Simulation summary

At the r2SCAN level, cubic Al$_3$Np (space group Pm$\bar{3}$m, no. 221) (+4.5% uniaxial strain along [110], other dimensions held) (remark: not the ground state; doubtful) shows a softest optical mode frequency at q = 0 (negative if unstable) of 143.5 1/cm. At the PBEsol level, orthorhombic Cu$_4$GdSc (space group Pnnm, no. 58) shows a V/N of 16 Å³ per atom. According to r2SCAN, monoclinic AlCdScSe$_2$Te$_2$ (space group C2, no. 5) has a theoretical direct band gap of 1.821 eV. At the PBEsol level, rhombohedral Fe$_6$Si (space group R$\bar{3}$m, no. 166) (at 5 GPa) shows a lattice parameter a of 3.891 angstrom, a c of 16.84 angstrom, a ρ$_{calc}$ of 8.192 g/cm3, a mean nearest-neighbour distance of 2.375 angstrom, a minimum first-shell distance around Fe of 2.371 angstrom and a d$_{max}$ from Fe to its first coordination shell of 2.435 angstrom. At the r2SCAN level, La2Pd2Au3 (space group C2/m) (+0.75% biaxial strain in the (010) plane) shows a density of states N(E) averaged over approximately E$_F$ ± 0.2 eV of 0.413 states/eV per atom, an elastic strain energy of 0.658 meV/atom and an avg. in-plane stress (+ = tension) of 0.659 GPa. At the PET-OMat-S (machine-learned potential) level, tetragonal O$_2$TeY$_2$ (space group I4/mmm, no. 139) (+1% biaxial strain in the (110) plane) shows an elastic strain energy of 2.056 meV/atom and an avg. in-plane stress (+ = tension) of 1.660 GPa. According to r2SCAN, RuCo2GeSi2 (space group Amm2) has a formation energy of -0.2 eV/atom. According to r2SCAN, rhombohedral CGe$_3$Si$_6$ (space group R3m, no. 160) (+1% biaxial strain in the (0001) plane) has a density of states N(E) averaged over approximately E$_F$ ± 0.2 eV of 0.043 states/eV per atom, an elastic strain energy of 2.476 meV/atom and an avg. in-plane stress (+ = tension) of 2.110 GPa.